otherwise H-covered Si(110), band of the antisymmetric Si-Cl stretch of Cl bonded to Si (2 modes per cell) at the reacting site after the step SiCl4(g) → SiCl3* + Cl* (at two bonded surface atoms (bare Si and bare Si)), 1.3 nm² cell; PBEsol (remark: not checked against measurements; the product may have lower forms; rough, from few k-points); IR intensity per cell summed over both in-plane directions 380 km/mol
pristine CoSi₂(111) terminated by a complete Si–Co–Si triple layer, surface Co atom (bonded to 7 Si, and to C of the adsorbate; 0.5 Å below the adsorbate-free surface's top heavy atom) beside intact adsorbed Co2(CO)8, adsorbate coverage of 0.91 per nm²; r2SCAN+rVV10 (remark: at best metastable, as a reacted form is lower); length of the shortest cobalt–silicon bond 2.28 angstrom; length of the longest cobalt–silicon bond 2.42 angstrom; Co–C(ads) bond length 1.84 angstrom
Sb substituting for W in amorphous W₂N, site average; PBEsol on r2SCAN geometries (remark: not checked against measurements; a learned potential made the glass; only 2 sites gave a value; sites were chosen for an easy hop of the host's atom); dopant–vacancy pair binding energy, adjacent W vacancy, positive if attractive 0.52 eV
clean Co(0001), ordered monolayer of the phosphonic acid C10H6F17O3P (R-PO(OH)2 → RPO3* + H2, R = 1H,1H,2H,2H-perfluorodecyl), grafting density 2.72 molecules/nm², 1 per simulation cell; rev-vdW-DF2; number of gauche defects in the tails 0 per cell; average number of bonds anchoring the adsorbate to the surface 3 per molecule; mean bond length between adsorbate O and surface Co 1.93 angstrom
aqueous cleavage of the Si-As bond of SiF3-AsH2 (a cluster model of arsenic-doped silicon) by F⁻, 3 additional explicit H₂O, etchant at 1 mol L⁻¹, associative reaction path; ωB97M-V/SMD//B3LYP-D4 (remark: this method missed its lab check); gas-phase electronic contribution to ΔG‡ at 25 °C 82.6 kJ/mol; solvation contribution to the Gibbs free energy of activation (implicit solvent, 25 °C) -36.4 kJ/mol; vibrational zero-point term in the activation Gibbs energy at T = 25 °C -2.3 kJ/mol; thermal enthalpy contribution to the Gibbs free energy of activation at 25 °C -3.9 kJ/mol; −TΔS‡ at 25 °C 7.8 kJ/mol
zinc-blende AlAs (F4̄3m, #216), As vacancy, net spin moment: 0 μB for charge +1, 1 μB for charge 0; HSE06 (remark: one charge is never the lowest (negative U)); donor level (0/+) above E_v 1.37 eV; donor level (0/+) below E_c 0.71 eV
α-cristobalite SiO2(101) with 4.9 single silanols per nm², etch step (*CH2)2(*O)SiF + H(g) → (*CH2)(*O)SiHF + *CH2• (H• breaking the Si-C back bond, from the Si side; CH2 in place of two of the site's O neighbours), 1.63 nm² cell; rev-vdW-DF2//r2SCAN+rVV10 (remark: not checked against measurements); adsorption energy before reaction (negative if bound) -0.10 eV
perovskite KTaO₃:Na (2 Na_K per 8 f.u.), one SQS supercell relaxed to zero stress, P4/mmm symmetry, a_pc ≤ b_pc ≤ c_pc, monodomain, fixed-strain response at T = 0 K; r2SCAN+rVV10 with PBEsol's Born charges and ε∞ (remark: this method missed its lab check; a very soft mode makes the permittivity uncertain along one axis; functionals disagree over twofold along one direction; its symmetry isn't settled; its force constants are noisier than usual; the soft mode is very sensitive to the pseudopotentials); lower bound on the mean static permittivity 580; static dielectric tensor component ε_aa 364; static ε_r along b 364; lower bound on the static permittivity along c 1200
SiBr4 adsorbed on Si-terminated Mo3Si(110) precovered with 11.8 Si per nm², 1.35 nm² cell; rev-vdW-DF2 (remark: this method missed its lab check on clean surfaces; it binds differently on the clean surface); coverage-induced change in adsorption energy from the clean surface (positive if weaker) 0.07 eV
a Si vacancy near the interface of SiO2 on Si(111), 3.8 Å into the Si from interface 2, at a site bonded to 4 Si; r2SCAN (remark: one site in one model; a nearby site is lower; a lower state of another sort isn't counted; includes a wider rearrangement of the stack; the defect moves or rebonds away from this site; the same calculation in HSE06 missed its lab check); U_eff = E(q+1) + E(q−1) − 2E(q) at q = 0 1.09 eV; U_eff = E(q+1) + E(q−1) − 2E(q) at q = -1 0.11 eV
abstraction reaction Ga(C₂H₅)₃ + Cl → Ga(CH₃CH)(C₂H₅)₂ + HCl in the gas phase; r2SCAN-D4//ωB97X-D3(BJ); H(products) − H(reactants) at 298 K -56.8 kJ/mol
bare Pt(111), O atom (bonded to H and C, and to Pt of the surface) of intact adsorbed MeOH, coverage 0.94 per nm²; RPBE ΔSCF on r2SCAN+rVV10 geometries; O 1s core-level binding energy relative to E_F (calibrated against one experimental peak) 532.55 eV